Calculated properties

Task: estimate the ωB97X-D3(BJ) result for gaseous Co(O2CH)2⁻ (triplet, rearranged, anion of: bis(formato)cobalt).
Answer: shortest Co-O distance 1.913 Å

Task: estimate the ωB97X-D3(BJ) result for gaseous CoO2⁺ (triplet, rearranged, cation of: cobalt dioxide) (remark: lacks the spin-orbit correction).
Answer: shortest Co-O distance 1.928 Å and O-Co-O angle 39 degrees